r²SCAN+rVV10 with HSE06 band edges gives BN(110) [F-43m] deposited on CdSe(11-20) [P6_3mc] a valence-band edge of the film above that of the substrate of -1.40 eV and a conduction-band edge of the film above that of the substrate of 2.94 eV. r²SCAN+rVV10 with HSE06 band edges gives InN(10-10) [P6_3mc] deposited on Si(110) [Fd-3m] a valence-band edge of the film above that of the substrate of -1.10 eV and a conduction-band edge of the film above that of the substrate of -1.53 eV. r²SCAN+rVV10 with HSE06 band edges gives MgBr2(0001) [P-3m1] deposited on HgCdTe2(001) [P-4m2] [zincblende (100)] a valence-band edge of the film above that of the substrate of -2.99 eV and a conduction-band edge of the film above that of the substrate of 2.04 eV. r²SCAN+rVV10 with HSE06 band edges gives HfO2(010) [Pbca] deposited on La2Si2O7(011) [P2_1/c] a valence-band edge of the film above that of the substrate of -1.99 eV and a conduction-band edge of the film above that of the substrate of -2.93 eV. r²SCAN+rVV10 with HSE06 band edges gives Fm-3m BaF2(111) on Fd-3m Si(111) a valence-band edge of the film above that of the substrate of -6.17 eV. r²SCAN+rVV10 with HSE06 band edges gives CdF2(111) [Fm-3m] deposited on PbTi3O7(001) [P2_1/m] a valence-band edge of the film above that of the substrate of -3.03 eV and a conduction-band edge of the film above that of the substrate of -1.09 eV. r²SCAN+rVV10 with HSE06 band edges gives BN(0001) [P6_3/mmc] deposited on GeSe(001) [Pnma], lattice match 2 a valence-band edge of the film above that of the substrate of -2.10 eV and a conduction-band edge of the film above that of the substrate of 2.09 eV. r²SCAN+rVV10 with HSE06 band edges predicts that NaF(100) [Fm-3m] deposited on ZnIn2Te4(100) [I-4] has a valence-band edge of the film above that of the substrate of -2.86 eV and a conduction-band edge of the film above that of the substrate of 4.53 eV.